| Formula | Space group | Case | Theory | Remark | Result |
|---|---|---|---|---|---|
| diamond cubic silicon | - | Au-H pair (Au_{Si}–H_{i}), net spin 1 μB at charge +1 and 2 μB at charge 0 | HISS + one-dimensional multiphonon theory with HSE06 coupling | the spin is unsure; from an extrapolated curve; such values missed their lab check badly, and real capture can be far faster | direct multiphonon capture cross-section at 300 K (hole capture at charge 0) 3.2e-15 cm² |
| InGaZnO4 (IGZO) | P2/m | Hf-vacancy pair (HfIn–VO), with its cations ordered, on the In site with 6 O neighbours at a mean 2.19 Å and the O site with 3 In + 1 Zn neighbours at a mean 2.12 Å, net spin 1 μB at charge +2 and 0 μB at charge +1, in a metastable form at charge +2 | HISS + one-dimensional multiphonon theory with HSE06 coupling | one charge is never the lowest (negative U); the pair isn't bound at some charges; one vibration describes it poorly; near or past the s-wave limit, so it only shows fast capture; such values missed their lab check badly, and real capture can be far faster | direct multiphonon capture cross-section at 300 K (electron capture at charge +2) 1.1e-11 cm² |
| hexagonal gallium(III) nitride | - | antisite Ga on the N sublattice (GaN), net spin 3 μB at charge +1 and 2 μB at charge 0 | HISS + one-dimensional multiphonon theory with HSE06 coupling | from an extrapolated curve; other routes probably dominate; such values missed their lab check badly, and real capture can be far faster | direct multiphonon capture cross-section at 300 K (electron capture at charge +1) 2.5e-19 cm² |
| m-hafnium dioxide | - | Ru-on-Hf substitution (RuHf), net spin 2 μB at charge +2 and 3 μB at charge +1 | r²SCAN + one-dimensional multiphonon theory with HSE06 coupling | a lower electronic state was found; the host also self-traps holes; from an extrapolated curve; such values missed their lab check badly, and real capture can be far faster | direct multiphonon capture cross-section at 300 K (hole capture at charge +1) 1.5e-22 cm² |
| beta-Si3N4 | P63/m | interstitial Rh, net spin 1 μB at charge +2 and 2 μB at charge +1 | HISS + one-dimensional multiphonon theory with HSE06 coupling | a lower electronic state was found; other routes probably dominate; such values missed their lab check badly, and real capture can be far faster | direct multiphonon capture cross-section at 300 K (hole capture at charge +1) 1.6e-21 cm² |
| wurtzite aluminum nitride | P63mc | Sn-on-Al substitution (SnAl), net spin 1 μB at charge 0 and 0 μB at charge -1 | HSE06 + one-dimensional multiphonon theory | one charge is never the lowest (negative U); one vibration describes it poorly; near or past the s-wave limit, so it only shows fast capture; such values missed their lab check badly, and real capture can be far faster | direct multiphonon capture cross-section at 300 K (electron capture at charge 0) 2.3e-13 cm²; direct multiphonon capture cross-section at 150 K (electron capture at charge 0) 3.6e-13 cm²; direct multiphonon capture cross-section at 450 K (electron capture at charge 0) 1.7e-13 cm²; direct multiphonon capture coefficient at 300 K (electron capture at charge 0) 4.9e-06 cm³/s; activation energy of the capture cross-section near 300 K (electron capture at charge 0) -0.02 eV |
| 4H-SiC | P63mc | Pd on Si's site, on the hexagonal site of Si, net spin 2 μB at charge 0 and 3 μB at charge -1 | HISS + one-dimensional multiphonon theory with HSE06 coupling | from an extrapolated curve; other routes probably dominate; such values missed their lab check badly, and real capture can be far faster | direct multiphonon capture cross-section at 300 K (hole capture at charge -1) 3.6e-21 cm² |
| zinc-blende Si0.5Ge0.5 | - | Pd-on-Si substitution (PdSi), an ordered alloy, net spin 1 μB at charge -1 and 0 μB at charge -2 | HSE06 + one-dimensional multiphonon theory | the spin is unsure; such values missed their lab check badly, and real capture can be far faster | direct multiphonon capture cross-section at 300 K (electron capture at charge -1) 1.5e-17 cm²; direct multiphonon capture cross-section at 150 K (electron capture at charge -1) 5.1e-18 cm²; direct multiphonon capture cross-section at 450 K (electron capture at charge -1) 2.1e-17 cm²; direct multiphonon capture coefficient at 300 K (electron capture at charge -1) 3.1e-10 cm³/s; activation energy of the capture cross-section near 300 K (electron capture at charge -1) 0.03 eV |
| HfSiO4 (hafnium orthosilicate) | I41/amd | Si vacancy defect (VSi), net spin 4 μB at charge +2 and 3 μB at charge +1, in a metastable form at charge +1 | HISS + one-dimensional multiphonon theory with HSE06 coupling | the same atoms are lower as another defect; depends on where the coupling is taken; such values missed their lab check badly, and real capture can be far faster | direct multiphonon capture cross-section at 300 K (hole capture at charge +1) 1e-21 cm² |
| CuAu-I ordered InGaAs2 | P-4m2 | Ga on As's site, net spin 0 μB at charge 0 and 1 μB at charge -1 | DD-r²SCAN + one-dimensional multiphonon theory with HSE06 coupling | from an extrapolated curve; other routes probably dominate; such values missed their lab check badly, and real capture can be far faster | direct multiphonon capture cross-section at 300 K (hole capture at charge -1) 1.6e-16 cm² |